Simulation summary

r2SCAN run on ZrAu₄ (Pnma) finished: density = 16.16 g/cm³, energy above competing phases = -26 meV/atom, cohesive energy = 4.34 eV/atom, states at Fermi level = 0.355 per eV per atom